Simulation summary

Compound & Symmetry & Case & experiment & Theory & Remark & ΔHf [eV/atom] \\
\hline
La2Al2I & P63/mmc & - & - & PET-OMAD-S (machine-learned potential) & - & -0.84 \\
rhombohedral K2Sn2O3 & R-3m & - & - & DFT (PBE) & - & -1.45 \\
Hf2TeSe3 & P3m1 & - & - & PBE+D3(BJ) & - & -1.20 \\
BaSrAlGa7 & Cm & - & - & DFT (PBE) & - & -0.41 \\
Mo3S4Se2 & Cm & two-dimensional (2D) nanosheet, layer number N = 1 & - & MACE-MPA-0+D3(BJ) (machine-learned potential) & - & -0.79 \\
RbBr & Pm-3m & - & RbBr (Fm-3m): formation enthalpy = -389 kJ/mol (298 K) & DFT-LDA & - & -1.99 \\
PtCu2 & P21/m & - & - & DFT-LDA & doubtful: it includes the strain energy of another functional's geometry & -0.09 \\
Ta2MoCo9 & R-3m & - & - & DFT (PBEsol) & - & -0.22 \\
TiTaSiGe & Pmmn & - & - & BLYP & doubtful: it includes the strain energy of another functional's geometry & -0.13 \\
AgAl & R-3m & - & - & PET-MAD-S 1.6 (machine-learned potential) & - & -0.04 \\
BaAg2TiS4 & I222 & - & - & rev-vdW-DF2 & doubtful: it includes the strain energy of another functional's geometry & -1.21 \\
RbBS3 & P21/c & - & - & r2SCAN meta-GGA & - & -0.86 \\
Ga2SeS & R3m & - & - & DFT-LDA & doubtful: it includes the strain energy of another functional's geometry & -0.61 \\
MoSeTe & P63mc & - & - & DFT-LDA & doubtful: it includes the strain energy of another functional's geometry & -0.45 \\
β-quartz GeO2 & - & - & GeO2 (phase not stated): formation enthalpy = -560.8 kJ/mol & PBE+D3 & - & -1.43 \\
AgBP2S6 & C2 & two-dimensional (2D) nanosheet, layer number N = 1 & - & rVV10 & - & -0.14 \\
In6As5Sb & P3m1 & - & - & PET-OMat-S (machine-learned potential) & - & -0.20 \\
CoPt2NiSi2 & R3m & - & - & DFT (PBE) & - & -0.51 \\
TiAl & C2/m & - & TiAl (P4/mmm): formation enthalpy = -75 kJ/mol, or -0.39 eV/atom & PET-OMat-S (machine-learned potential) & - & -0.36 \\
Sn2CdZnO4 & P4/mmm & - & - & MACE-MPA-0 (machine-learned potential) & - & -0.97 \\
CdZn3Se2Te2 & Cmm2 & - & - & PBE+D3 & - & -0.53 \\
InGa3AlP5 & R3m & - & - & r2SCAN meta-GGA & - & -0.51 \\
SnGe4Si & P3m1 & - & - & DFT (PBE) & - & 0.06 \\
InAlO3 & Cm & - & - & DFT-LDA & - & -2.43 \\
Si2CO6 & C2 & - & - & DFT (PBEsol) & doubtful: it includes the strain energy of another functional's geometry & -2.22 \\
Na5LiCl4Br2 & C2 & - & - & PET-MAD-S 1.6 (machine-learned potential) & - & -2.02 \\
Ta4CP3 & Pm-3m & - & - & PET-OMat-S (machine-learned potential) & - & -0.24 \\
Cd3SeTe2 & Imm2 & - & - & r2SCAN meta-GGA & - & -0.62 \\
PdPtGe & Pm & - & - & RPBE & doubtful: it includes the strain energy of another functional's geometry & -0.41 \\
Bi4S5Te & C2/m & - & - & PET-OMat-S+D3(BJ) (machine-learned potential) & - & -0.38 \\
Hf2SSe2Te & Pm & - & - & MACE-MPA-0 (machine-learned potential) & doubtful: it includes the strain energy of another functional's geometry & -1.27 \\
HfZrTa2Se8 & P2/m & - & - & r2SCAN meta-GGA & doubtful: it includes the strain energy of another functional's geometry & -1.21 \\